{"compound": "Y3Co2Ge3", "space_group": "Cmcm", "system": "neutral Ge vacancy, site 8f at 0 0.12 0.04, Ge-rich", "method": "r²SCAN", "unrelaxed defect formation energy [eV]": 3.30, "change in total magnetic moment [μB]": 1.2}
{"compound": "CuGaSeS", "space_group": "I2_12_12_1", "system": "(110) facet, CuGaSe2 termination above CuGaS2, from the bulk band edges", "method": "HSE06", "E_vac − E_CBM [eV]": 4.05}
{"compound": "Cd8Te7Se", "space_group": "F-43m", "system": "In_Cd center, 16e site, x = 0.13, y = 0.13, z = 0.13, in the growth limit that most favours the defect", "method": "r2SCAN+rVV10 with HSE06 band edges", "formation energy with the Fermi level at midgap [eV]": -0.15}
{"compound": "CaNi", "space_group": "R-3m", "method": "r2SCAN+rVV10", "calculated monolayer band gap [eV]": 0.00}
{"compound": "W2MnB2", "space_group": "P4/mbm", "system": "(100) facet, B termination above W", "method": "r²SCAN", "work function φ [eV]": 4.65}
{"compound": "Nb4FeSi", "space_group": "P4/mcc", "system": "(101) facet, 2 Nb termination above FeSi", "method": "r²SCAN", "work function φ [eV]": 4.04}
{"compound": "Cs2HfF6 (caesium hexafluorohafnate)", "space_group": "P-3m1", "system": "(01-11) facet, 2 F termination above F, from the bulk band edges", "method": "HSE06", "ionization potential [eV]": 10.19}
{"compound": "BaSiO3 (barium metasilicate)", "space_group": "P2_12_12_1", "system": "H_i center, in the growth limit that most favours this defect", "method": "r2SCAN with HSE06 band edges", "E_f(q = +1, EF = E_VBM) [eV]": -2.27, "E_f(q = -1, EF = E_VBM) [eV]": 6.31}
{"compound": "Cd3ZnS4", "space_group": "P-43m", "system": "S_i center, in the growth limit that most favours this defect", "method": "r2SCAN with HSE06 band edges", "E_f(q = -2, EF = E_VBM) [eV]": 6.24}
{"compound": "Aurivillius-phase strontium bismuth tantalum oxide", "space_group": "Cmc2_1", "system": "La_Sr center", "method": "HSE06", "E(+1/0) - E_VBM [eV]": 3.77, "donor ionization energy (+1/0) [eV]": 0.00}
{"compound": "Ta4Co5As5", "space_group": "I-4", "system": "N on As's site, site 8g at 0.09 0.21 0.75", "method": "HSE06", "E(+1/0) - E_VBM [eV]": 1.07, "donor ionization energy (+1/0) [eV]": 0.82, "E(0/−2) - E_VBM [eV]": 1.17, "E_CBM - E(0/−2) [eV]": 0.71}
{"compound": "NaBaPdH3", "space_group": "P6_3/mmc", "system": "V_H center, reservoirs: phases into which the host would decompose", "method": "r2SCAN with HSE06 band edges", "formation energy with the Fermi level at midgap [eV]": 0.42}
{"compound": "CdZnSe2", "space_group": "Cm", "system": "V_Se center, 2a site, fractional coordinates 0.93, 0, 0.32, growth limit where the defect forms most readily", "method": "r2SCAN+rVV10 with HSE06 band edges", "remark": "further charges may be stable", "formation energy with the Fermi level at midgap [eV]": 1.75}
{"compound": "CuAu-ordered InGaP2", "space_group": "P-4m2", "system": "Ga_i center", "method": "r2SCAN with HSE06 band edges", "remark": "further charges may be stable", "number of unpaired spins in charge state +3": 0.00, "number of unpaired spins in charge state +2": 1, "number of unpaired spins in charge state +1": 0.00}
{"compound": "Y3Pd2Si3", "space_group": "Cmcm", "system": "dilute solid solution of selenium", "method": "r²SCAN", "remark": "it replaces Si", "dissolution enthalpy under solute-saturated conditions [eV]": 1.39, "volume difference relative to the pure host [Å³ per solute atom]": 1.7}
{"compound": "CaCu5-type YFe5", "system": "(10-11) facet, a half-occupied layer of Fe termination above Fe and YFe2", "method": "r²SCAN", "γ_surf [J m⁻²]": 2.05}
{"compound": "2H-WS2", "space_group": "P63/mmc", "system": "N on S's site next to a vacancy of W", "method": "HSE06", "E_bind (positive if bound) for EF at the VBM [eV]": -0.02, "E_bind (positive if bound) for EF at midgap [eV]": -0.50, "E_bind (positive if bound) for neutral defects [eV]": -0.02}
{"compound": "Ga2Te5", "space_group": "Cmc21", "system": "Br on Te's site, site 4a at 0 0.14 0.57", "method": "HSE06", "E(+1/−1) - E_VBM [eV]": 1.06, "E_CBM - E(+1/−1) [eV]": 0.18}
{"compound": "Cu3Ga3Te4Se2", "space_group": "C2", "system": "Cu and Ga on each other's sites, charge: 0", "method": "r2SCAN+rVV10", "defect formation energy E_form of a closely spaced antisite pair [eV]": 0.82}
{"compound": "SrPdBi", "space_group": "Pnma", "system": "dilute solid solution of silicon", "method": "r2SCAN+rVV10", "remark": "it replaces Bi; with a chemical potential of -0.84 eV for the replaced atom", "solution enthalpy referenced to the pure solute element [eV]": -0.47}
{"compound": "CaF2", "space_group": "Fm-3m", "system": "interstitial Ca", "method": "r2SCAN with HSE06 band edges", "emission FWHM at room temperature for hole capture in charge state +1 [eV]": 0.62}
{"compound": "Ca5Al6O14", "space_group": "Cmc21", "system": "(100) surface, ending in CaAl2O4 over 2 O, from the bulk band edges", "method": "r²SCAN", "ionization potential [eV]": 6.90}
{"compound": "ZnTi0.25Ge0.75O3", "space_group": "R-3", "system": "random alloy", "method": "r²SCAN", "heat of formation [eV per atom]": -1.97}
{"compound": "SmBO3", "space_group": "P-1", "system": "interstitial O", "method": "HSE06", "remark": "further charges may be stable; 4f levels left out", "E(0/−2) - E_VBM [eV]": 2.32, "E_CBM - E(0/−2) [eV]": 4.65}